First-principles data

r²SCAN+rVV10//rev-vdW-DF2 predicts that the reaction Hf(MeCp)(CH3)* → Hf(MeCp)* + CH3* on Hf/N-terminated HfN(100) (remark: this method puts whole depositions too far uphill) has an energy of reaction with all species adsorbed separately of 0.68 eV.